Task: estimate the MACE-MPA-0 (machine-learned potential) result for Ca3Ag2Ga (#123).
Answer: formation energy from the elements -0.4 eV atom⁻¹

Task: estimate the r2SCAN result for AuAlS2 (#15).
Answer: average volume per atom 19 Å³ per atom

Q: What does PBEsol give for BeCd3S4 (#121) (in the unit cell of BeCd3Se4)?
A: The lowest zone-center optical phonon frequency (negative if imaginary) is 65.93 cm-1.

Task: estimate the r²SCAN+rVV10 result for Sn2GeSiO8 (#12).
Answer: average volume per atom 10 Å³ per atom

Task: estimate the OFR2 result for ScZrGa (I4mm).
Answer: formation energy from the elements -0.4 eV atom⁻¹

Q: What does HSE12s give for Hf2VAu (#123)?
A: The theoretical energy band gap is 0.0 eV.

Task: estimate the r2SCAN result for MoW3 (#71).
Answer: longest Mo bond length in the first coordination shell 2.740 Å

Task: estimate the PET-MAD-S 1.6 (machine-learned potential) result for Y2SSe2 (#12).
Answer: lowest zone-center optical phonon frequency (negative if imaginary) 76.51 cm-1, average κL at 300 K 3.601 W/(m K) and mean κ_lat of the monoisotopic crystal at T = 300 K 3.640 W/(m K)

Q: What does r2SCAN give for TiTaAl6 (#12)?
A: The formation energy from the elements is -0.4 eV atom⁻¹.

Task: estimate the PBEsol result for ZnV2O6 (Amm2) (+2% biaxial strain in the (001) plane).
Answer: lowest zone-center optical phonon frequency (negative if imaginary) 22.10 cm-1, mean electronic dielectric constant ε∞ 4.088 and long-wavelength refractive index n∞ averaged over polarisation directions 2.022

Q: What does r2SCAN give for NbRuIrCo (Pmmm) (+1.6% biaxial strain in the (001) plane, other dimensions held)?
A: The N(E) within ~0.2 eV of EF is 0.799 states/eV per atom, the avg. Fermi velocity vF is 4.145 10⁵ m/s, the total energy per atom referenced to zero strain is 14.02 meV atom⁻¹ and the mean in-plane stress (negative in compression) is 9.729 GPa.

Q: What does rMS-RPBEl give for Cs2AuCdI (#129) (at a pressure of 8 GPa)?
A: The average volume per atom is 32 Å³ per atom.